Computed values

* polar orthorhombic (Pca21) ZrO2 with Al on 12.5% of the cation sites and compensating vacancies on 3.12% of the O sites, with the dopants clustered on neighbouring sites, stress-free, Zr28Al4O62 cell, uniform polarization reversal with oxygen crossing the cation planes, through Pbcm: r²SCAN+rVV10 (remark: this method missed its lab check; real films switch at far lower fields) intrinsic coercive field from the path's steepest slope (forward) 13.8 MV/cm, intrinsic coercive field from the path's steepest slope (backward) 11.2 MV/cm
* Hf0.5Zr0.5O2 (polar orthorhombic Pca2₁) doped with Ba on 3.12% of the cation sublattice and charge-balanced by vacancies on 1.56% of O sites, (111) film, 0% biaxial strain, Zr16Hf15BaO63 SQS cell, homogeneous polarization switching with polar and spacer layers interchanged: GGA-PBEsol (remark: the same calculation in r2SCAN+rVV10 missed its lab check; real films switch at far lower fields) intrinsic coercive field from the path's steepest slope (forward) 11.3 MV/cm, intrinsic coercive field from the path's steepest slope (backward) 10.1 MV/cm
* polar orthorhombic (Pca21) ZrO2 with Er on 6.25% of the cation sites and compensating vacancies on 1.56% of the O sites, (001) film at -2% biaxial strain, one quasi-random Zr30Er2O63 cell, uniform polarization reversal through the tetragonal structure: r²SCAN+rVV10 (remark: this method missed its lab check; real films switch at far lower fields) intrinsic coercive field from the path's steepest slope (forward) 7.8 MV/cm, intrinsic coercive field from the path's steepest slope (backward) 7.2 MV/cm
* HfO2 (polar orthorhombic Pca2₁) doped with Y on 6.25% of the cation sublattice and charge-balanced by vacancies on 1.56% of O sites, biaxially strained (0%) (001) film, single Hf30Y2O63 SQS, coherent polarization reversal, O-crossing path through Pbcm (cation planes traversed): GGA-PBEsol (remark: the same calculation in r2SCAN+rVV10 missed its lab check; real films switch at far lower fields) intrinsic coercive field from the path's steepest slope (forward) 19.0 MV/cm, intrinsic coercive field from the path's steepest slope (backward) 18.7 MV/cm
* Hf0.75Zr0.25O2 (polar orthorhombic Pca2₁) doped with Mg on 6.25% of the cation sublattice and charge-balanced by vacancies on 3.12% of O sites, zero external stress, single Hf23Zr7Mg2O62 SQS cell, concerted ferroelectric switching via tetragonal geometry: GGA-PBEsol (remark: the same calculation in r2SCAN+rVV10 missed its lab check; real films switch at far lower fields) intrinsic coercive field from the path's steepest slope (forward) 11.6 MV/cm, intrinsic coercive field from the path's steepest slope (backward) 10.3 MV/cm
* wurtzite AlN with Zn on 4.17% of the cation sites and Ge on 4.17% of the cation sites, stress-free, one quasi-random Al44Zn2Ge2N48 cell, uniform polarization reversal through the layered hexagonal structure: DFT-LDA (remark: the same calculation in r2SCAN+rVV10 missed its lab check; real films switch at far lower fields) intrinsic coercive field from the path's steepest slope (forward) 30.2 MV/cm, intrinsic coercive field from the path's steepest slope (backward) 30.4 MV/cm
* HfO2 (polar orthorhombic Pca2₁) doped with Mg on 3.12% of the cation sublattice and charge-balanced by vacancies on 1.56% of O sites, (001) film, +2% biaxial strain, Hf31MgO63 SQS cell, homogeneous polarization switching with polar and spacer layers interchanged: DFT-LDA (remark: the same calculation in r2SCAN+rVV10 missed its lab check; real films switch at far lower fields) intrinsic coercive field from the path's steepest slope (forward) 39.1 MV/cm, intrinsic coercive field from the path's steepest slope (backward) 29.8 MV/cm
* polar orthorhombic ZrO2 (No. 29) with 3.12% of the anions replaced by N and 1.56% of the O sites vacant to balance charge, Zr32O61N2 supercell of a (001) film at 0% biaxial strain, uniform switching path through the tetragonal structure: GGA-PBEsol (remark: the same calculation in r2SCAN+rVV10 missed its lab check; real films switch at far lower fields) intrinsic coercive field from the path's steepest slope (forward) 9.2 MV/cm, intrinsic coercive field from the path's steepest slope (backward) 6.7 MV/cm
* polar orthorhombic HfO2 (space group Pca2_1) with 6.25% of the cations replaced by Ca and 12.5% by Ta, zero external stress, single Hf26Ta4Ca2O64 SQS cell, concerted ferroelectric switching by O migration across the cation layers via Pbcm: r2SCAN meta-GGA (remark: the same calculation in r2SCAN+rVV10 missed its lab check; real films switch at far lower fields) intrinsic coercive field from the path's steepest slope (forward) 19.3 MV/cm, intrinsic coercive field from the path's steepest slope (backward) 22.7 MV/cm
* polar orthorhombic (Pca21) ZrO2 with Sn on 6.25% of the cation sites, (001) film at 0% biaxial strain, one quasi-random Zr30Sn2O64 cell, uniform polarization reversal with oxygen crossing the cation planes, through Pbcm: r²SCAN+rVV10 (remark: this method missed its lab check; real films switch at far lower fields) intrinsic coercive field from the path's steepest slope (forward) 13.5 MV/cm, intrinsic coercive field from the path's steepest slope (backward) 13.5 MV/cm
* w-Zn0.67Mg0.33O with 4.17% Ge and 4.17% compensating vacancies on the cation sublattice, zero stress, one Zn28Mg16Ge2O48 SQS supercell, coherent switching path through the planar layered-hexagonal structure: GGA-PBEsol (remark: the same calculation in r2SCAN+rVV10 missed its lab check; real films switch at far lower fields) intrinsic coercive field from the path's steepest slope (forward) 8.4 MV/cm, intrinsic coercive field from the path's steepest slope (backward) 8.9 MV/cm
* HfO2 (polar orthorhombic Pca2₁) doped with Sc on 6.25% of the cation sublattice and charge-balanced by vacancies on 1.56% of O sites, Hf30Sc2O63 SQS (one configuration), (001) film strained biaxially by +1%, collective polarization reversal, o-t-o path: DFT-LDA (remark: the same calculation in r2SCAN+rVV10 missed its lab check; the tetragonal structure is distorted; real films switch at far lower fields) intrinsic coercive field from the path's steepest slope (forward) 16.2 MV/cm, intrinsic coercive field from the path's steepest slope (backward) 15.0 MV/cm